Simulation summary

Crystal	Space group	Method	Remark	Mixing enthalpy with respect to I4/mmm La2PtN2 and I4/mmm La2PdN2 [meV per atom]
La4PdPtN4	Cmmm	HSE06	doubtful: it includes the strain energy of another functional's geometry	-1.180